Computed values

| Formula | Symmetry | Case | experiment | Functional | Remark | Ionization energy [eV] |
|---|---|---|---|---|---|---|
| monoclinic Sb2SeTe2 | P2/m | ultrathin sheet, 1 layer | - | DFT-LDA | - | 5.35 |
| tetragonal BaCdBiF | P4/nmm | (100) facet, 9.3 Å film | - | HISS+SOC | - | 2.99 |
| RhNbO4 | - | film with its surfaces parallel to the (001) planes, about 13 Å thick (on the ordered crystal's own axes) | - | r2SCAN meta-GGA | - | 6.05 |
| tetragonal SnS | P4/nmm | (001) facet, 11.5 Å film | SnS (Pnma): ionisation energy = 4.71 eV (single crystal, 300 K, XPS) | optB86b-vdW | - | 4.48 |
| CaTlBr3 | - | ultrathin sheet | - | r2SCAN meta-GGA | - | 6.75 |
| triclinic Ba2Se3 | P-1 | (010) facet, 9.8 Å film | - | TASK | - | 3.73 |
| orthorhombic SnTeS4 | Pmn2_1 | ultrathin sheet, 2 layers | - | PBEsol+D3(BJ) | - | 5.94 |
| tetragonal ordered MgSe0.8Te0.2 | I-4m2 | (100) facet, 4.3 Å film | - | rVV10 | - | 5.73 |
| monoclinic Ge2Si5C | Cm | (010) facet, 3.7 Å film | - | r2SCAN meta-GGA | - | 4.90 |
| tetragonal Na3AuO2 | P4_2/mnm | (100) facet, 14.5 Å film | - | HSE06 hybrid DFT | - | 4.36 |
| Y2O3 | - | film with its surfaces parallel to the (001) planes, about 13 Å thick, with Sc for the outermost Y | - | HISS | - | 6.78 |
| monoclinic Mg2TaN3 | C2/m | (010) facet, 9.2 Å film | - | optPBE-vdW | - | 4.74 |
| NaP | - | (001) film, about 10 Å thick, with Li for the outermost Na | - | DFT-LDA | - | 3.82 |
| orthorhombic RbSb | P2_12_12_1 | (001) facet, 12.7 Å film | - | HISS | - | 2.56 |
| NaNiO2 | P21/c | (010) surface, 6.0 Å film | - | r2SCAN meta-GGA | - | 4.29 |
| InGaTe3 | P21/c | (010) surface, 8.1 Å film | - | HSE06 hybrid DFT | - | 5.84 |
| monoclinic ordered HgS0.6Se0.4 | C2 | (100) facet, 9.5 Å film | - | HISS+SOC | - | 6.62 |
| hexagonal FrMnBr3 | P6_3/mmc | (10-10) facet, 6.6 Å film | - | HSE06 hybrid DFT | not the ground state | 5.87 |
| cubic Cs2MnCl6 | Fm-3m | (110) facet, 3.6 Å film | - | HSE06 hybrid DFT | - | 7.52 |
| Cs2InBiI6 | R-3 | (10-10) surface, 10.2 Å film | - | DFT (PBEsol) | - | 5.03 |
| tetragonal AgBiOSe | P4/nmm | (101) facet, 3.7 Å film | - | DFT (PBEsol) | - | 4.40 |
| monoclinic LiPoO2Br | P2_1/m | (001) facet, 14.4 Å film | - | r2SCAN meta-GGA | - | 6.01 |
| orthorhombic InGaSe3 | Cmc2_1 | ultrathin sheet, 2 layers | - | r²SCAN+rVV10 | - | 6.46 |
| FeSO4 | Pmn21 | (100) surface, 11.9 Å film | - | r2SCAN meta-GGA | not the ground state | 5.35 |